## rhombohedral ZnIn2S4 in R3m, Sn substituting for In (6-fold site), 12.5% Sn
PBE+D3(BJ) results
lattice constant a: 3.893 angstrom
lattice parameter c: 36.59 angstrom
average distance from the impurity site to the 6 nearest atoms: 2.707 angstrom
relative variation of the volume per atom: 0.745 %

## GaVC2 in R3m, Ti_V defect, 1 in 7
DFT (PBEsol) results
remark: doubtful
lattice constant a: 3.294 angstrom
lattice parameter c: 15.61 angstrom